Calculated properties

CsTeF7 (Cmcm); DFT (PBE); magnetization M 0.00 μB per atom
CuO6Ra2W (I4/mmm); r2SCAN meta-GGA; mean atomic volume 14.2 A^3/atom